With vdW-DF-cx, we obtain for a (100) slab of Zr₂ZnIn (film thickness ca. 11 Å, Miller indices {110} referred to the underlying tetragonal lattice) a density of states within about 0.2 eV of the Fermi level of 1.006 states/eV per atom.